Crystal & Symmetry & System & Method & Remark & Result \\
\hline
dissociation of SiBr3CH3* into SiBr2CH3* and Br* on Si-terminated hexagonal MoSi2(10-11) & - & - & RPBE//rev-vdW-DF2 & the surface itself rearranges & apparent activation energy relative to the gas-phase reactant 1.33 eV \\
monoclinic HfO2 & No. 14 & tungsten substitutional on hafnium adjacent to a missing hafnium atom, total magnetization (μB): 1 for q = +1, 0 for q = 0, metastable minimum for q = 0 & r2SCAN & one charge is never the lowest (negative U) & mass-weighted displacement ΔQ between charge states +1 and 0 4.27 amu^½ Å; maximum ionic displacement between the +1 and 0 charge states 0.37 angstrom \\
barium-doped HfO2 in the polar Pca2_1 phase, Ba on 6.25% of cation sites with compensating V_O on 3.12% of O sites & - & uniform cation-plane-crossing switching path through Pbcm (oxygen crosses), (001) film, ε_biax = -2%, one quasirandom Hf30Ba2O62 cell & PBEsol & the same calculation in r2SCAN+rVV10 missed its lab check; real films switch at far lower fields & homogeneous-switching coercive field from the path's steepest slope, forward 20.4 MV/cm; backward-switching intrinsic Ec, from the steepest gradient of the energy–polarization path 17.1 MV/cm \\
a-In-Ga-O (cation ratio In:Ga = 1:1) & - & O atom (bonded to 1 In and 2 Ga; 3.96 Å from the defect) at an O vacancy holding two H (charge 0; as two H on metals; the missing O was bonded to 2 In and 1 Ga; nearest metals Ga at 1.7 Å, In at 2.2 Å, In at 2.2 Å, In at 3.6 Å and Ga at 3.7 Å) & HSE06 on r²SCAN geometries & such values missed their lab check; a learned potential made the glass & ¹⁷O quadrupolar coupling constant C_Q 5.32 MHz \\
α-quartz GeO2 & No. 152 & aluminum substitutional on germanium adjacent to a nitrogen substitutional on oxygen, charge +1, C1 symmetry, local vibrational mode: the 4th highest of 5 found about its light atoms, in a phonon gap & r2SCAN & its lab check passed, but had no case like this & harmonic ¹⁴N → ¹⁵N isotope shift for the defect N atom -3.3 1/cm; Δω_harm (¹⁶O → ¹⁸O at an O site 1.34 Å from the defect N) -1.3 1/cm \\
orthorhombic Si2CN4 & No. 41 & indium substitutional on carbon & HSE06 & the host's gap may be too narrow; not checked against measurements & E(2+/+) - E_VBM 0.94 eV; E_CBM - E(2+/+) 4.84 eV \\
parallel GaSe bilayer in AbbA AbbA stacking & - & strain: -4% biaxial, stacking order: bottom → top, anions: uppercase & rev-vdW-DF2 & not checked against measurements; sensitive to the choice of valence shells & E − E(AbbA BccB) 56.06 meV per unit cell; interlayer spacing d (between the facing atomic planes) 3.854 angstrom \\
aqueous Al-N scission with HCl as the etching species (Al(NH2)2(NH3)-NHAl(NH2)2(NH3) cluster for AlN) & - & direct mechanism with no adduct intermediate, 3 additional explicit waters, preformed etchant complex at 1 mol/L & LC-ωPBE-D3(BJ)/SMD//B3LYP-D4 & this method missed its lab check; includes the metal's uptake of water; the metal may hold too few waters; forms with a further bridge, which can be much lower, were left out & ΔG of the reactant complex vs. separated reactants (25 °C) -324.2 kJ mol⁻¹; free-energy barrier from the separated reactants for Al–Cl bond formation and Al–N bond cleavage at 25 °C -218.7 kJ mol⁻¹; ΔG(separated reactants → product complex) at 25 °C -277.9 kJ mol⁻¹ \\
HO2⁻(aq) oxidation of the Si–C bond of the SiC or SiCO cluster model Si(OH)F2–CH2SiH3 & - & extra explicit H2O: 3, etchant: 1 mol/L, reaction type: multistep oxidation & ωB97M-V/SMD//B3LYP-D4 & this method missed its lab check; probably too high, as this functional overestimates saddles with a long O-O bond & SCF energy of TS2 relative to the separated reactants, C-O bond making with Si-C and O-O bond rupture 33.7 kJ mol⁻¹ \\
amorphous SiO2 surface at a coverage of 4.1 OH per nm² & - & I atom (in GeI2; bonded to Ge; one of 2 alike) of the adsorbed product of the step O-H* + O-GeI3* → (O)2GeI2* + HI (earlier: GeI4 binds at O-H and loses I as HI), coverage 0.69 × 10¹⁴ cm⁻² & PBEsol ΔSCF on r²SCAN+rVV10 geometries & not checked against measurements; one small patch, and a learned potential made the glass; the surface is metastable, as it has a lower form; the product may have lower forms & chemical shift ΔEb of the iodine 3d5/2 binding energy relative to iodine bonded to germanium in GeI4 vapour 0.06 eV \\
zinc-blende SiGe & - & chromium substitutional on silicon, an ordered alloy, charge -1, spin 3/2, about C3v symmetry, nucleus: Si with 4 Ge at 2.40 to 2.41 Å, 3.91 Å from the atom with the most spin, mean of 6 alike & HSE06 & may be spin-contaminated; the isotropic part lacks core polarization & weakest principal silicon-29 hyperfine coupling -2.60 MHz; ²⁹Si A-tensor principal component of second-largest magnitude -3.51 MHz; largest-magnitude principal value of the ²⁹Si hyperfine tensor -4.13 MHz \\
interstitial Mn atom in porous organosilicate glass (SiCOH) with two methyls per three Si atoms & - & q = +1, mean over supercells & r2SCAN & not checked against measurements; the glass is a bond-switching model; a lower path may be missing & diffusion barrier for 10 Å of travel starting at the global-minimum site 0.75 eV \\
HfZrO4 & Pc & La on Zr's site next to Y on Hf's site, polar orthorhombic phase, Hf and Zr in alternate (001) planes, charge 0, atom: Y with 7 O at 2.20 to 2.34 Å, part of the defect & r²SCAN ΔSCF & such values missed their lab check, which had only other elements & Y 3d core-level binding energy shift relative to substitutional Y on the Hf site in charge state -1 0.20 eV; initial-state Y 3d binding-energy shift with respect to the Y_Hf defect with charge -1 0.20 eV; final-state component of the Y 3d CLS (vs. Y_Hf with q = -1) 0.00 eV \\
4H-SiC & - & boron substitutional on carbon adjacent to a missing carbon atom, C_k–C_k site pair, M(q = +1) = 0 μ_B, M(q = 0) = 1 μ_B & HISS & this method missed its lab check & E(+/0) - E_VBM 2.31 eV; E_CBM - E(+/0) 1.37 eV \\
corundum (Al2O3) & - & silver interstitial defect, charge +2, spin 1/2, about Ci symmetry, nucleus: O with 4 Al at 1.89 to 2.13 Å and 1 Ag at 2.18 Å, 2.18 Å from the atom with the most spin, mean of 2 alike & PBEsol on HSE06 geometries & - & ¹⁷O Fermi contact term 3.65 MHz; electron–nuclear dipolar coupling constant T for ¹⁷O (A∥ = A_iso + 2T) 0.09 MHz; ¹⁷O quadrupolar coupling constant CQ 1.87 MHz; net unpaired spin inside the atomic Voronoi polyhedron -0.005 electrons \\
a-Ga-Zn-O (cation ratio Ga:Zn = 2:1) & - & O atom (bonded to 3 Ga; 3.98 Å from the defect) at an O vacancy (charge 0; the missing O was bonded to 3 Ga; nearest metals Ga at 1.4 Å, Ga at 1.5 Å, Ga at 2.8 Å, Ga at 3.4 Å and Ga at 3.6 Å) & LAK on r²SCAN geometries & such values missed their lab check; a learned potential made the glass; includes a lasting rearrangement of the glass & ¹⁷O quadrupolar coupling constant C_Q 5.13 MHz \\
gas-phase dissociation SnCl2(PMe3) → SnCl2 + PMe3 & - & - & CCSD(T)//ωB97X-D3(BJ) & not checked against measurements & dissociation energy at 0 K 1.08 eV \\
bare Ir(111) surface & - & ordered monolayer of the carboxylic acid C11H5F17O2 (R-COOH → RCOO* + ½ H2, R = 1H,1H,2H,2H-perfluorodecyl) & rev-vdW-DF2 & not checked against measurements; a thicker slab probably binds a little more strongly; a small difference, which magnifies errors & ΔE per added molecule (2.24 → 2.62 molecules/nm², ΔE < 0 favorable) -2.0 eV; ΔE per added molecule (2.62 → 3.14 molecules/nm², ΔE < 0 favorable) -1.4 eV \\
tetragonal ZrSiO4 & No. 141 & fluorine substitutional on oxygen, charge 0, spin 1/2, about Cs symmetry, nucleus: Zr with 8 O at 2.12 to 2.31 Å, 3.63 Å from the atom with the most spin & HSE06 & not checked against measurements; this charge is never the stable one & ⁹¹Zr quadrupole coupling constant CQ -22.8 MHz; η 0.13 \\
beta-Si3N4 & P63/m & Hf on Si's site next to a vacancy of N, on the N site with 3 Si neighbours at a mean 1.73 Å, net spin 1 μB at charge +2 and 0 μB at charge +1 & HSE06 & one charge is never the lowest (negative U); from an extrapolated curve; such values missed their lab check & E(q = +2, Req of q = +1) − E(q = +2, Req of q = +2) 1.17 eV \\
cubic Pt & No. 225 & iodine interstitial defect, alternative low-energy site, I coordinated by 6 Pt, 1.97 Å from the nearest ideal Pt position & r2SCAN & run without spin, though r2SCAN would give the crystal moments; rough, from a coarse k-mesh & relaxation volume 38.2 Å^3 \\
AlN & - & scandium substitutional on aluminum adjacent to a nitrogen self-interstitial, ground-state structure at each charge state q & HSE06 & not checked against measurements & ΔEf (q = 0) at a hydrostatic volume change ΔV/V0 = -1.5% 324 meV; ΔEf (q = 0) at a hydrostatic volume change ΔV/V0 = +1.5% -314 meV; ΔE_form (-2% biaxial strain, (001) plane, q = 0) 850 meV; ΔE_form (+2% biaxial strain, (001) plane, q = 0) -830 meV; E_form(ε = -1%) − E_form(ε = 0), uniaxial σ ∥ [100], q = 0, lowest-energy orientation 114 meV; E_form(ε = +1%) − E_form(ε = 0), uniaxial σ ∥ [100], q = 0, lowest-energy orientation -186 meV \\
GaAs & - & gallium-on-arsenic antisite defect adjacent to a zinc substitutional on gallium, ground-state structure at each charge state q & r2SCAN & - & relaxation volume in charge state 0 5.8 Å^3; minimum dE_f/dε over defect orientations for biaxial tensile strain in the (001) plane, charge state 0 -53 meV/%; biaxial strain coefficient of the defect formation energy ((001) plane, tensile positive), highest value over all orientations, charge state 0 -18 meV/%; dE_f/dε for uniaxial stress ∥ [110] (ε > 0 in tension, q = 0, min. over orientations) -71 meV/%; dE_f/dε for uniaxial stress ∥ [110] (ε > 0 in tension, q = 0, max. over orientations) 19 meV/% \\
Si–Si bond scission by HF2⁻ in water for the silicon model cluster Si(SiH3)F2–SiH3 & - & explicit solvation by 6 further H2O, 1 mol dm⁻³ etchant, by an associative mechanism & r²SCAN-D4/SMD//B3LYP-D4 & this method missed its lab check & ΔG of the reactant complex vs. separated reactants (25 °C) 20.6 kJ mol⁻¹; ΔG_TS1 relative to the sum of the isolated reactants (Si–F bond making, T = 25 °C) 25.4 kJ mol⁻¹; ΔG for forming the first intermediate, an adduct, from the separate reactants at 25 °C 2.9 kJ mol⁻¹; Gibbs free energy of TS2 (Si–F bond formation with H transfer) relative to the separated reactants at 25 °C 30.2 kJ mol⁻¹; Gibbs free energy of the second intermediate (adduct) relative to the separated reactants at 25 °C 7.8 kJ mol⁻¹; free-energy change for forming the third intermediate (cleaved bond, new group at the reaction centre) from the separated reactants at 25 °C 27.4 kJ mol⁻¹ \\
a-Ga-Zn-O (cation ratio Ga:Zn = 1:2) & - & O atom (bonded to 3 Ga; 3.33 Å from the defect) at an O vacancy holding one H (charge +1; as H on metal; the missing O was bonded to 1 Ga and 3 Zn; nearest metals Zn at 1.8 Å, Zn at 1.9 Å, Zn at 2.8 Å, Ga at 3.0 Å and Zn at 3.2 Å) & LAK on r²SCAN geometries & such values missed their lab check; a learned potential made the glass; includes a lasting rearrangement of the glass & ¹⁷O quadrupolar coupling constant C_Q 5.49 MHz \\
tetragonal Al3Zr & No. 139 & free-standing 1.22 nm thick (101) film, D0_23 structure, 25-layer slab, both surfaces Al-terminated, cut plane 0.49 Å above the next Al layer, T = 300 K, current along [1-1-1] & RPBE on rescaled r²SCAN geometries & not checked against measurements & ballistic conductance per unit width 4.44 G₀/nm; specific ballistic conductance Gb/A 0.280 ×10¹⁵ S/m²; ballistic G/A as a fraction of the bulk value 0.917; CRTA conductivity divided by the bulk value at identical τ 0.360 \\
Si & - & substitutional sulfur adjacent to substitutional tellurium, M_tot = 0 μ_B at q = +2, M_tot = 1 μ_B at q = +1 & DD-r²SCAN & such values missed their lab check & E(q = +2, Req of q = +1) − E(q = +2, Req of q = +2) 0.03 eV; mean number of phonons emitted (Huang–Rhys factor) on relaxing in charge state +2 from the charge +1 geometry 1.0; ħω_eff, charge state q = +2, along the +2/+1 configuration coordinate 29 meV; E(q = +1, Req of q = +2) − E(q = +1, Req of q = +1) 0.03 eV; mean number of phonons emitted (Huang–Rhys factor) on relaxing in charge state +1 from the charge +2 geometry 0.96; ħω_eff, charge state q = +1, along the +2/+1 configuration coordinate 28 meV \\
Bi-for-Ta substitution in amorphous Ta50Si20N30 & - & sample mean, one value per site & PBEsol on r²SCAN geometries & not checked against measurements; a learned potential made the glass & substitutional formation energy referenced to bulk Bi and bulk Ta 3.53 eV \\
B at the Σ3 (112)[1-10] symmetric tilt grain boundary in fcc Cu & - & interstitial, 1.6 solute atoms per nm² & LAK + Landauer transport & the same calculation in r2SCAN missed its lab check on pure metals' clean boundaries; may not be converged & excess specific resistance relative to the clean boundary 0.124 fΩ m²; RA 0.233 fΩ m²; mean electron reflectance 20.8 %; Landauer–Büttiker conductance per unit area 0.8905 ×10¹⁵ S/m² \\
gaseous AgCl(NH3) & - & name: amminechlorosilver & binary-encounter-Bethe (BEB) theory on G0W0 levels//ωB97X-D3(BJ) & not checked against measurements & total electron ionization (EI) cross-section maximum 13.4 Å²; electron energy at which the ionization cross section peaks 74 eV \\
a-Ga-Zn-O (cation ratio Ga:Zn = 5:1) & - & O atom (bonded to 2 Ga and 1 Zn; 3.15 Å from the defect) at interstitial H (charge -1; as a hydroxyl; nearest metals Ga at 2.2 Å, Zn at 2.5 Å, Ga at 2.5 Å, Ga at 2.7 Å and Ga at 3.1 Å) & r2SCAN & not checked against measurements; a learned potential made the glass; metals trap two of the electrons; includes a lasting rearrangement of the glass; without the cell's charged background, about 0.2 eV higher per unit of positive charge; with the core hole its sign may differ & initial-state O 1s core-level shift (CLS) from the mean O binding energy in the defect-free film -0.26 eV; ΔEB(O 1s, initial state) with respect to the same site in the defect-free cell -0.44 eV \\
SiN(CH3)2* on ScSi(010) (Sc/Si termination, cell with c < a < b) & - & - & rev-vdW-DF2 & - & net adsorbate charge (Bader partitioning of the electron density) -0.87 e; work function change upon adsorption at one adsorbate per 1.16 nm² 0.09 eV; highest harmonic vibrational frequency of the adsorbate 3007 1/cm \\